low-density amorphous InGaZnO4 (4.75 g/cm³), Zn atom (bonded to 4 O at 1.92 to 2.10 Å), pristine, quenched model 3
functional: DFT-r2SCAN
remark: such values missed their lab check; a learned potential made the glass
QCC C_Q for Zn-67: 21.7 MHz
η (EFG): 0.33